DFT results

r2SCAN predicts that Fe5Co in #164 has a ρ of 8.11 g/cm^3.
r2SCAN+U gives GaTaVO6 in #102 a ρ of 7.00 g/cm^3.
r2SCAN+rVV10 predicts that C12H8Br2MnN4 in #58 has a ρ of 1.97 g/cm^3.
r2SCAN gives Co3Ni12Pt in #123 a ρ of 10.2 g/cm^3.
r2SCAN predicts that Sc6Mg2C in #225 has a ρ of 2.78 g/cm^3.
r2SCAN predicts that Au6GaBi in #123 (remark: elastically unstable) has a ρ of 14.9 g/cm^3.
r2SCAN predicts that Mo3S3Br in R-3 has a ρ of 5.53 g/cm^3.
r2SCAN gives YbAgS2 in #141 a ρ of 6.81 g/cm^3.
r2SCAN gives LaYAgAu in #38 a ρ of 8.46 g/cm^3.
r2SCAN predicts that UPdGa in #189 has a ρ of 11.5 g/cm^3.
r2SCAN+U gives Fe(BF4)F in #15 a ρ of 2.93 g/cm^3.
r2SCAN+rVV10 predicts that Ba2ZnTeS5 in Cmc21 has a ρ of 4.54 g/cm^3.